We ran HSE on Sn-site Al in SnAgAsTe$_{3}$ (P2$_{1}$/m) (substitution level 1/4) and found that its calculated largest energy gap near the Fermi level is 0.674 eV and its calculated E$_{gap}$ (HOMO-LUMO) is 0.000 eV.
We ran r²SCAN on NiPt$_{2}$Co(100) (I4/mmm) (film 7.5 angstroms in thickness) and found that its calculated band gap is 0.0 eV.
We ran HSE on Sr-site Na (8-fold site) in HfSrO$_{3}$ (Cmcm) (substitution level 1/8) and found that its energy of substitution is 5.7 eV.
When Zr$_{5}$YN$_{6}$(010) (C2/m) (film 14.6 angstroms in thickness) is calculated with GGA-PBEsol, the average DOS within approximately ±0.2 eV of the Fermi level is 0.311 states/eV per atom.